DFT results

| Compound | Space group | Case | Functional | Result | experiment |
|---|---|---|---|---|---|
| monoclinic W2BaO6 | C2/m | at a temperature of 300 K | r²SCAN+U | κ-weighted median phonon group velocity for transport along the most conductive direction 1.9 km s⁻¹; median relaxation time of heat-carrying phonons along the highest-κ direction 6.1 ps | - |
| yavapaiite-type BaGeP2O8 | C2/m | - | r2SCAN | frequency of the strongest IR mode 966 cm^-1; absolute infrared intensity of the most intense band 2243 km/mol; infrared intensity sum 8908 km/mol; highest polar LO phonon frequency 1221 cm^-1 | - |
| monoclinic indium metaphosphate (InP3O9) | Cc | - | r2SCAN | E_f -2.27 eV/atom | - |
| tungstenite (tungsten(IV) sulfide) | P63/mmc | - | r²SCAN+rVV10 | dω/dP of the highest-frequency phonon 4.1 cm-1/GPa; mode gamma of the highest-energy phonon 0.33; minimum mode Grüneisen parameter for frequencies at or above 50 cm-1 0.13; B 35 GPa | bulk modulus = 61 GPa |